First-principles data

Crystal  Space group  Method  V/N [Å³ per atom]
U3NbSb5  P63/mcm  r2SCAN+rVV10  25.2
YNi3AlB  P6/mmm  r²SCAN  12.9
orthorhombic Ni2Te3O7(SeO3)  Pnma  r2SCAN+U  14.1
rhombohedral Na2PbGeBr6  R3  r2SCAN+rVV10  30.7
SrAu2ZnIn  I-4m2  r²SCAN  23.1
La2Cl3  C2/m  r2SCAN+rVV10  30.6
rhombohedral BaCu2Si  R-3m  r²SCAN  21.2
rhombohedral ordered Ca2Ge0.5Si0.5  R-3m  r²SCAN  30.7